Calculated properties

| formula | space group | system | measured | method | lattice parameter c [Å] | density ρ [g cm⁻³] | average nearest-neighbour interatomic distance [Å] | shortest Sr nearest-neighbour distance [Å] | longest Sr–neighbour distance in the first coordination sphere [Å] | average transverse strain [%] |
|---|---|---|---|---|---|---|---|---|---|---|
| SrBi$_{2}$O$_{4}$ | R-3m | uniaxial strain ε = +1.5% along [11-20] | unstrained SrBi2O4 (C2/m): density = 7.392 g/cm³ (from XRD lattice parameters) | rVV10 | 29.51 | 6.822 | 2.204 | 2.568 | 2.589 | -0.648 |